| Formula | Symmetry | Case | Functional | Remark | Anisotropic ¹⁰⁷Ag hyperfine constant b (A_∥ = a + 2b) [MHz] |
|---|---|---|---|---|---|
| alpha-quartz SiO2 | P3221, trigonal | Ag incorporated on the Si sublattice (AgSi), charge 0, spin 1/2, about C2 symmetry, nucleus: Ag with 4 O at 1.89 to 2.05 Å, part of the defect, 2.05 Å from the atom with the most spin | PBEsol on HSE06 geometries | transition-metal guests' couplings missed their lab check; HSE06, which gave the structure, may spread the hole too far; the orbital term is left out, and may be large | 17.2 |
| c-Si | - | substitutional Ag (AgSi), charge -1, spin 1, about C3v symmetry, nucleus: Ag with 4 Si at 2.41 to 2.46 Å, part of the defect and with the most spin | PBEsol on HSE06 geometries | transition-metal guests' couplings missed their lab check; the ground state is unsure; the orbital term is left out, and may be large | 7.07 |